Simulation summary

Compound	Space group	System	Method	Remark	Result
low quartz (SiO2)	-	scandium-for-silicon substitution	DD-RSH-CAM	this method missed its lab check on levels	emission width at 300 K (electron capture at charge 0) 0.96 eV
gas-phase reaction BiH2(iPr) → BiH3 + propene	-	-	ωB97M-V	-	magnitude of the transition state's imaginary frequency 1114 cm-1; C-H distance in the transition state (breaking bond) 1.371 Å; Bi-C distance in the transition state (breaking bond) 2.962 Å; Bi-H distance in the transition state (forming bond) 2.029 Å
glassy Ga2O3	-	O atom (neighbours Ga at 1.90 Å (which has 4 O), Ga at 2.00 Å (4 O), Ga at 2.12 Å (4 O), Ga at 2.14 Å (5 O); 2.28 Å from the defect) at an O vacancy (charge 0; the missing O was bonded to 3 Ga; nearest metals Ga at 1.5 Å, Ga at 1.7 Å, Ga at 2.0 Å, Ga at 2.8 Å and Ga at 3.1 Å), convolved with a 1 eV broadening function, energies calibrated on the observed peak of ZnO	r²SCAN with a full core hole	not checked against measurements; a learned potential made the glass	peak cross-section of the O K-edge absorption (1st of 2 peaks) 1.40 Mb; peak cross-section of the O K-edge absorption (2nd of 2 peaks) 0.77 Mb
an interstitial N2 molecule in amorphous Ga-Zn oxide (Ga:Zn = 1:2)	-	at a site beside a void where it rests at charge 0 as an N2 molecule, with N bonded to Zn at 2.50 Å, and N bonded to no metal, Fermi level at the conduction band minimum, against N2 gas	HISS	a learned potential made the glass; not checked against measurements; without dispersion; one site in one model	formation energy (charge 0) 0.32 eV
HfZrO4	Pc	vacancy of Hf, polar orthorhombic phase, Hf and Zr in alternate (001) planes, charge -3, spin 1/2, about C1 symmetry, nucleus: Hf with 7 O at 2.04 to 2.26 Å, 3.21 Å from the atom with the most spin	PBEsol on HSE06 geometries	this charge is never the stable one	net spin on the atom (in its Voronoi cell) -0.003 electrons
Hf0.5Zr0.5O2 in the tetragonal P42/nmc structure with Gd replacing 6.25% of the cations, charge-balanced by vacancies on 1.56% of the O sites	-	ε_xx = ε_yy = +2% referred to the polar phase's (111) plane, this phase's own lowest-energy orientation, one SQS realization, Hf15Zr15Gd2O63	r2SCAN	not checked against measurements; the tetragonal cell is distorted, and is tetragonal only on average	shortest edge of the pseudocubic cell 5.130 Å; middle edge of the pseudocubic cell 5.164 Å; longest edge of the pseudocubic cell 5.248 Å
Ta(NMe2)5 adsorbed on fluorinated α-Al2O3(0001), with 15.3 bridging F per nm²	-	coverage 0.73 per nm², intact	ωB97M-V//r²SCAN+rVV10	not checked against measurements	adsorption energy (negative if bound) -0.71 eV
the gas-phase dissociative electron attachment e⁻ + HfH2Cl → HfH2⁻ + Cl	-	-	CCSD(T)//ωB97X-D3(BJ)	not checked against measurements	thermochemical threshold energy at 0 K 4.71 eV
clean ruthenium (0001) surface	-	reaction CoCp(CO)2 → Co(C5H5)(CO)* + CO* (CoCp(CO)2 = dicarbonyl(cyclopentadienyl)cobalt) at a full inhibitor layer of (dimethylamino)trimethylsilane (bound by SiMe3(NMe2) → SiC5H14N* + ½ H2; 1.9 per nm²), 1.57 nm² surface unit cell, gas-phase pressure of 10 Pa	transition-state theory on r²SCAN+rVV10	not checked against measurements; from a constrained structure, not a true saddle; the inhibitors move aside, over an unknown barrier; the top may be a constrained point on the way into the layer; with estimated vibrations	log10 of the prefactor of the reaction from the adsorbed state in s⁻¹ (250 °C) 12.0; log10 of the rate constant of the reaction from the adsorbed state in s⁻¹ (250 °C) 5.1
OsSi	Pm-3m, no. 221	Cl substituting for Os in an off-center position	r2SCAN	-	relaxation volume (216-site supercell) 7.8 Å³; distance from the defect atom to the nearest Os atom 2.34 Å; displacement of the Cl defect atom from the center of its site 0.77 Å; Bader charge of the Cl defect atom -0.98 e
wurtzite AlN co-doped with Be (4.17% of cation sites) and Zr (4.17% of cation sites)	-	fully relaxed, single Al44Be2Zr2N48 SQS	HSE06	the same calculation in r2SCAN+rVV10 missed its lab check	optical permittivity perpendicular to c 4.29; optical permittivity along c 4.49
Si3Ge (space group P-4m2) in which In replaces 1.56% of the Ge atoms (1.9×10²⁰ cm⁻³)	-	ordered alloy phase, periodic dopants in the neutral charge state, undoped r2SCAN lattice vectors, spin-orbit effects omitted	TASK on r²SCAN geometries	the same calculation in HSE06 missed its lab check	computed change in the band gap on doping (between the host-like band edges) -0.063 eV
bare wurtzite ZnO(10-10)	-	reaction Zn* + 2 HCl(g) + N2H4(g) → Zn vacancy holding 2 H + ZnCl2(N2H4)(g) at a top Zn atom (originally bonded to 3 O), 1.34 nm² cell	r²SCAN+rVV10	not checked against measurements	overall reaction energy per atom removed -2.20 eV
w-GaN:Er with Er at 25% of cation sites	-	fully relaxed, single Ga36Er12N48 SQS	HSE06	not checked against measurements	longitudinal sound speed along c at open circuit 6.24 km/s
organosilicate glass (SiCOH) with one methyl group to three Si (modelled as Si30C10O55H30)	-	one CO molecule	transition-state theory on PBE0-D3(BJ) on r²SCAN+rVV10 geometries	not checked against measurements; the glass is a bond-switching model; uncertain by an order of magnitude or more; a real film may be far more permeable; in some cells the gas only turns or shifts at the saddle, or the top is approximate, as no saddle converged, or a lower path may be missing	log10 of the permeability in mol/(m s Pa) (dilute gas, 25 °C, median over 5 cells) -23.3; log10 of the permeability in mol/(m s Pa) (dilute gas, 200 °C, median over 5 cells) -20.1; log10 of the permeability in mol/(m s Pa) (dilute gas, 400 °C, median over 5 cells) -18.4
MFM capacitor at V = 0 (film: Pca21 Hf0.5Zr0.5O2 (001), both electrodes: TiN (111) with Ti termination)	-	8 cation planes thick, ordered alloy, rock-salt TiN strained to fit the film, abrupt single-domain model, polarization counted from cubic fluorite, with 1/2 O removed for each outermost cation at its top interface, polarized away from the top interface	PBEsol on r²SCAN+rVV10 geometries	not checked against measurements; the film became distorted at an interface; the reference film became distorted at an interface	shift of the top interface's electron barrier from the stoichiometric interface's 0.16 eV